Calculated properties

Formula  Case  Method  Remark  Activation energy (Ea) relative to the adsorbed reactant state [eV]
reaction Ru(CH2CHCHCH2)(PhEt)* → Ru(PhEt)* + CH2CHCHCH2* on Ru(0001) precovered with 5.0 O per nm²  1.59 nm² cell, PhEt: ethylbenzene  optB88-vdW//rev-vdW-DF2  the same calculation in rev-vdW-DF2 missed its lab check on clean surfaces' barriers; a pose with a barely broken bond is lower; an adsorbed state may be short-lived; the barrier may be far too high, as the path may not begin at the reactant's lowest pose; DFT didn't follow the whole path  0.96